DFT results

According to GGA-PBEsol, GaGe2Sb in I-42d has a lowest zone-centre optic mode frequency (negative when imaginary) of 55.23 cm-1.